PBEsol+SOC predicts that the Cu-Co-Pt-Ni compound Cu$_2$Co$_2$PtNi [No. 123] has a magnetic moment per atom of 0.66 μB per atom.
DFT-LDA predicts that trizinc divanadate (Zn$_3$V$_2$O$_8$) [No. 2] (at 15 GPa) has a V/N of 9.7 A^3/atom.
hybrid DFT (HSE06) predicts that Li2SnGeSe2S2 [Fmm2] has a V/N of 22.9 A^3/atom.
PET-MAD-S 1.6 (machine-learned potential) gives BaSrF2 [R-3m] an elastic stiffness coefficient c$_{44}$ of 18.14 GPa, a Poisson's ratio (Voigt–Reuss–Hill average) of 0.265, a speed of sound (longitudinal, polycrystalline) of 4.007 km/s, an aggregate shear-wave velocity V$_S$ of 2.264 km/s and a Θ$_D$ (elastic) of 245.7 K.
DFT-LDA gives the Ti-Cu compound Ti$_3$Cu [No. 225] (fixed Ti$_3$Ir cell) a DOS within ~0.2 eV of E$_F$ of 1.537 states/eV per atom, a mean carrier speed at the Fermi energy of 1.979 10⁵ m/s and a largest local magnetic moment (spin contribution) of 0.000 Bohr magnetons.
DFT (r2SCAN) predicts that NaAg$_5$Po$_2$F$_2$ [No. 139] has an E$_f$ of -0.60 eV/atom.
DFT (r2SCAN) gives W [Pm-3n] (-1.2% biaxial strain in the (110) plane) (remark: without LO-TO splitting) a highest Γ-point phonon frequency of 262 cm^-1.
DFT (PBEsol) predicts that InMnGaF$_6$ (indium manganese gallium fluoride) [No. 149] (ε$_{biax}$ = +3% in the (0001) plane, all other strains zero) (remark: without LO-TO splitting) has a highest Γ-point phonon frequency of 472 cm^-1.